Calculated properties

Q: What does transition-state theory on ωB97M-V//r²SCAN+rVV10 give for HfCl4 adsorbed on a full inhibitor layer of (dimethylamino)trimethylsilane (bound by SiMe3(NMe2) + H* → SiC3H9* + C2H7N; 2.7 per nm²), less one molecule per cell, on amorphous Al2O3 surface bearing 7.2 OH groups per nm² (1.11 nm² cell, gas at 10 Pa) (remark: not checked against measurements; one patch of a glass that a learned potential made; the slab has a lower form; with estimated vibrations)?
A: The log10 of the equilibrium fractional coverage by the intact molecule at 250 °C, ignoring reactions is 0.0.

Task: estimate the harmonic transition-state theory on rev-vdW-DF2 result for the reaction SiH2Cl* → SiH2* + Cl* on Mo(321) (remark: this method missed its lab check on barriers; further bonds break past the saddle).
Answer: log10 of the forward rate coefficient in s⁻¹ at 200 °C 11.3, log10 of the forward rate coefficient in s⁻¹ at 300 °C 11.5, log10 of the forward rate coefficient in s⁻¹ at 400 °C 11.7 and log10 of the reverse rate constant in s⁻¹ at 300 °C, per site at unit coverages 1.8